First-principles data

NiTe (R-3m)
functional: r²SCAN+rVV10
bare conduction-electron plasma energy E_p: 4.90 eV
minimum principal-axis bare plasma energy ħω_p,min: 3.98 eV
energy of the lowest plasmon mode: 3.36 eV
width of the transparency window above the plasmon: 0.00 eV
Q_LSP (−ε′/ε″) at 633 nm: 0.94
percentage of solar radiation absorbed by an opaque slab: 37 %

rhombohedral Tl2BaBe2F8 (R-3m, #166)
functional: r²SCAN+rVV10
energy above the convex hull: 6 meV atom⁻¹
cohesive energy per atom: 4.94 eV per atom
density ρ: 6.20 g cm⁻³
heat of formation with spin-orbit effects included: -3.230 eV per atom

tetragonal MgZr4Rh5 (P4/mmm, #123)
functional: r²SCAN
bandwidth of hyperbolic dispersion: 0.00 eV
average imaginary part of the interband relative permittivity (800–2500 nm): 33

triclinic C8H20BiCuI5N (P-1, #2)
functional: r²SCAN+rVV10
Bi 6p electron count per atom (filled states): 2.0
occupied Bi 6p band center relative to the valence band maximum: -3.66 eV
Cu 3d electron count per atom (filled states): 9.9
occupied Cu 3d band center relative to the valence band maximum: -1.01 eV
C 2p electron count per atom (filled states): 3.0
occupied C 2p band center relative to the valence band maximum: -5.83 eV

GdSbO2Br2 (P4mm)
functional: r²SCAN+rVV10
mean Bader charge on gadolinium atoms: 2.10 e
mean Bader charge on antimony atoms: 1.89 e
mean Bader charge on oxygen atoms: -1.32 e
mean Bader charge on bromine atoms: -0.67 e

KNi4(PO4)3 (Pnnm)
functional: HSE06
calculated electronic band gap: 4.51 eV

C10H6F4O4 (P21/c)
functional: r²SCAN+SOC
r2SCAN band gap with spin-orbit coupling: 3.15 eV

orthorhombic Ba2IrPtAl4 (Amm2, #38)
functional: r²SCAN
450 nm reflectance: 35 %
550 nm reflectance: 46 %
633 nm reflectance: 51 %
650 nm reflectance: 52 %

tetragonal ordered BaMg2Sn1.5Ge0.5 (P-4m2, #115)
functional: r²SCAN
DOS at the Fermi level (SOC included): 0.27 per eV per atom

trigonal BiNiV2O8 (P-3m1, #164)
functional: r²SCAN+U
slope of E_g versus pressure: 5.6 meV/GPa
calculated hydrostatic deformation potential of the gap (dE_g/dlnV): -0.56 eV
calculated volume deformation potential of the minimum direct band gap: -3.74 eV
d ln M/d ln V: 0.09
bulk modulus: 100 GPa

GaBrCl (C2/m)
functional: r²SCAN+rVV10 shifted to the HSE06 gap
refractive index extrapolated to infinite wavelength: 1.93
electronic contribution to the dielectric constant: 3.71
refractive index at 589 nm: 1.99
static electronic birefringence: 0.186
optical anisotropy Δn (589 nm): 0.222
constringence: 20

rhombohedral Na3Tl3VCl8 (R-3m, #166)
functional: r²SCAN+U+rVV10
energy above the convex hull: 41 meV atom⁻¹
density ρ: 4.16 g cm⁻³
heat of formation with spin-orbit effects included: -1.554 eV per atom

orthorhombic Sr2SnSe4 (Ama2, #40)
functional: r²SCAN+rVV10 shifted to the HSE06 gap
lowest photon energy with direct absorption coefficient α_dir ≥ 1 μm⁻¹: 2.95 eV
calculated excess of the optical onset over the energy gap: 0.07 eV
lowest photon energy with direct absorption coefficient α_dir ≥ 10 μm⁻¹: 3.20 eV
direct absorption coefficient at 589 nm: 0.00 per μm
η_max of an ideal 0.5 μm thick solar cell (direct transitions only): 5.2 %

monoclinic C9H3Cl3N4O5 (P21, #4)
functional: r²SCAN+rVV10 shifted to the HSE06 gap
refractive index at 589 nm for light polarized along b: 1.76
principal refractive index at 589 nm (17° from a): 1.82
refractive index n for 589 nm light polarised at 28° to the c axis: 2.04

monoclinic Sr2SiSe4 (P21/m, #11)
functional: r²SCAN+rVV10
energy above the convex hull: 0.0 meV atom⁻¹
cohesive energy per atom: 4.40 eV per atom
density ρ: 4.48 g cm⁻³

CaLaAuTe3 (P21/m)
functional: r²SCAN+rVV10
m_e* at 5° from a: 0.24 m0
b-axis electron effective mass: 0.33 m0
effective electron mass at 5° to the ab-plane normal: 1.4 m0